DFT results

## amorphous SiO2 slab bearing 4.1 OH per square nanometer of surface, band of the O-H stretch of hydrogen-bonded OH bonded to Si (the higher in wavenumber of 2 such; one mode per cell) at the reacting site after the step O-H* + Si(nPr)(OMe)3 → O-Si(OMe)3* + C3H8, 1.5 nm² cell
r2SCAN+rVV10 results
remark: such values missed their lab check in r2SCAN+rVV10; one small patch, and a learned potential made the glass; the product may have lower forms; rough for a hydrogen-bonded group
anharmonic wavenumber (Morse estimate): 3263 cm-1

## (OH + H)/AlN(10-10) at full coverage (one OH atop each surface Al, one H atop each surface N), band of the O-H stretch of weakly hydrogen-bonded OH bonded to Al (one mode per cell) at the reacting site after the step O-H* + MoO2Cl2 → O-MoO2Cl* + HCl, 0.9 nm² cell
r2SCAN+rVV10 results
remark: the product may have lower forms; rough for a hydrogen-bonded group
anharmonic wavenumber (Morse estimate): 3590 cm-1

## hydroxyl-covered (0001) face of alpha-Al2O3 with 15.3 bridged OH groups/nm², band of the O-H stretch of hydrogen-bonded OH bonded to two Al (2 modes per cell) at the reacting site before the step O-H* + (O)2HfCl2* → (O)3HfCl* + HCl (earlier: HfCl4 binds at O-H and loses Cl as HCl, then the grafted group loses Cl as HCl to another O-H), 1.4 nm² cell
r2SCAN+rVV10 results
remark: such values missed their lab check in r2SCAN+rVV10; rough for a hydrogen-bonded group
anharmonic wavenumber (Morse estimate): 3391 cm-1

## β-Si3N4(0001) functionalized with NH2 at 6.0/nm² and NH at 6.0/nm², band of the symmetric N-H stretch of weakly hydrogen-bonded NH2 bonded to Si (3 modes per cell) at the reacting site before the step N-H* + Mo(NtBu)2(NMe2)2 → N-Mo(NtBu)2(NMe2)* + HNMe2, 1.5 nm² cell
r2SCAN+rVV10 results
remark: such values missed their lab check in r2SCAN+rVV10; rough for a hydrogen-bonded group
anharmonic wavenumber (Morse estimate): 3339 cm-1